Calculated properties

DFT (r2SCAN) predicts that LaNb4O6 [P4/mmm] has a mean interband ε2 from 800 to 2500 nm of 17.
r2SCAN+rVV10 shifted to the HSE06 gap predicts that Cs2Ce2US6 [C2/m] has a refractive index at long wavelengths of 2.00, an electronic permittivity of 4.00, a refractive index at 589 nm of 2.08, a birefringence at long wavelengths of 0.160, a birefringence at 589 nm of 0.227 and an onset of direct absorption at 1 per μm of 2.67 eV.
hybrid DFT (HSE06) gives PaNCl [Pmmn] a theoretical least direct gap of 1.51 eV.
r2SCAN+rVV10 gives C6H6AgClO4 [Cmcm, #63] a magnetic moment of 0.0 μB/atom.